Simulation summary

Crystal	Space group	System	Functional	Remark	Result
cubic NiCo3Si8	Pm-3m	neutral vacant silicon site, 24-atom host supercell	LDA	-	N(E) within ~0.4 eV of EF 0.383 states/eV per atom
FeIn2S4	Fd-3m	-	MS2	-	N(E) within ~0.4 eV of EF 0.326 states/eV per atom; spin polarisation of the electronic states near the Fermi level -97.81 %; largest on-site spin moment 3.378 μ_B
hexagonal Ru4Mo	P-6m2	cobalt dopant on a ruthenium site (site 3 of 5), 12.5% Co doping	LDA	-	N(E) within ~0.4 eV of EF 1.000 states/eV per atom; spin polarisation of the electronic states near the Fermi level -1.20 %; largest on-site spin moment 0.945 μ_B
orthorhombic Zr3Hf3C2N4	Amm2	-	WC	doubtful	N(E) within ~0.4 eV of EF 0.244 states/eV per atom
orthorhombic Al4Ba	Immm	neutral vacant aluminum site (5-fold site), 25-atom supercell at -3% (100) epitaxial strain	PBE	-	N(E) within ~0.4 eV of EF 0.346 states/eV per atom
ZrSi2	Cmcm	under +1.2% of biaxial strain in the (001) plane	r2SCAN	-	N(E) within ~0.4 eV of EF 0.233 states/eV per atom
epsilon-FeSi-type NiSi	-	neutral vacant nickel site, 32-atom host supercell	r2SCAN	-	N(E) within ~0.4 eV of EF 0.343 states/eV per atom
trigonal Nb2VTa3N6	P31m	-	TPSS	-	N(E) within ~0.4 eV of EF 0.159 states/eV per atom; energy of mixing ΔE_mix (reference states: Ta2NbN3 and V2NbN3, both in space group P-62m) -0.152 meV per atom
HfTi2NbSi8	Pm	neutral Si vacancy (site 7 of 8), 24-atom cell	r2SCAN	-	N(E) within ~0.4 eV of EF 0.296 states/eV per atom
CsCl-type RuAl	-	-	optB88-vdW	-	N(E) within ~0.4 eV of EF 0.728 states/eV per atom
monoclinic SnVSe4	P2/m	bromine dopant on a selenium site (next to 2 Sn and 1 V), 25% Br doping	LDA	-	N(E) within ~0.4 eV of EF 0.590 states/eV per atom
Th2AlH4	I4/mcm	neutral H vacancy, 42-atom cell	optB88-vdW	-	N(E) within ~0.4 eV of EF 0.325 states/eV per atom
trigonal MoTaSe3Te	P3m1	antimony dopant on a selenium site (site 2 of 3), 8.33% Sb doping	PBE	-	N(E) within ~0.4 eV of EF 0.434 states/eV per atom
C15 Pt2Na	Fd-3m	neutral vacant platinum site, 24-atom host supercell	rSCAN	doubtful	N(E) within ~0.4 eV of EF 0.410 states/eV per atom
rhombohedral Bi3Se4	R-3m	-	optB88-vdW	doubtful	N(E) within ~0.4 eV of EF 0.368 states/eV per atom
NbMoS3Se	P3m1	Br substituting for S (site 1 of 3), 1 in 12	PBE+D3(BJ)	-	N(E) within ~0.4 eV of EF 0.478 states/eV per atom
tetragonal HfTi2CN2	I4/mmm	lead dopant on a titanium site, 1 out of 10	PW91	-	N(E) within ~0.4 eV of EF 0.362 states/eV per atom
Zr3C2N	Immm	-	rev-vdW-DF2	-	N(E) within ~0.4 eV of EF 0.211 states/eV per atom
trigonal ordered Si0.5Ge0.25Sn0.25	P3m1	arsenic dopant on a germanium site (next to 1 Si and 3 Sn), 1 out of 8	LDA	-	N(E) within ~0.4 eV of EF 0.146 states/eV per atom
trigonal MoSi2C3	P3m1	neutral vacant silicon site (site 4 of 4), 48-atom host supercell	PBEsol	-	N(E) within ~0.4 eV of EF 0.320 states/eV per atom
rhombohedral PtTe	R-3m	neutral vacant tellurium site, 28-atom host supercell	rev-vdW-DF2	-	N(E) within ~0.4 eV of EF 0.502 states/eV per atom
hexagonal NbS2	P63/mmc	-	optB88-vdW	doubtful	N(E) within ~0.4 eV of EF 0.682 states/eV per atom
tetragonal In2CaSi2	P4mm	magnesium dopant on an indium site, 8.33% Mg doping	r2SCAN	doubtful	N(E) within ~0.4 eV of EF 0.196 states/eV per atom
tetragonal Fe2SrAs2	I4/mmm	-	PBE	doubtful	N(E) within ~0.4 eV of EF 0.748 states/eV per atom
InSb3Te6	R3m	Cl substituting for Te (site 2 of 6), 1 in 24	PBE+D3(BJ)	doubtful	N(E) within ~0.4 eV of EF 0.237 states/eV per atom
CoPtNi	P4/nmm	Pd substituting for Pt, 25% Pd	optB86b-vdW	-	N(E) within ~0.4 eV of EF 1.293 states/eV per atom; spin polarisation of the electronic states near the Fermi level -52.76 %; total spin magnetic moment of the cell 10.55 μ_B; largest on-site spin moment 1.757 μ_B
tetragonal Zn2Na2AsSb	P4mm	neutral zinc on the sodium site (9-fold site), 24-atom host supercell	PBEsol	-	N(E) within ~0.4 eV of EF 0.173 states/eV per atom
trigonal SnGe6Pb	P3m1	bismuth dopant on a germanium site (site 4 of 6), 1 out of 24	PBEsol	-	N(E) within ~0.4 eV of EF 0.169 states/eV per atom
orthorhombic ordered MoGe0.5Si1.5	Amm2	-	PBEsol	-	N(E) within ~0.4 eV of EF 0.147 states/eV per atom
rhombohedral PdCo	R-3m	neutral vacant cobalt site, 32-atom host supercell	PBEsol	-	N(E) within ~0.4 eV of EF 1.199 states/eV per atom; spin polarisation of the electronic states near the Fermi level -68.59 %; total spin magnetic moment of the cell 32.32 μ_B; largest on-site spin moment 1.902 μ_B
trigonal ZrHf2CN2	P3m1	bismuth dopant on a hafnium site (next to 3 C and 3 N), 1 out of 8	r2SCAN	-	N(E) within ~0.4 eV of EF 0.247 states/eV per atom
orthorhombic Si5C	Imm2	-	PBE	-	N(E) within ~0.4 eV of EF 0.082 states/eV per atom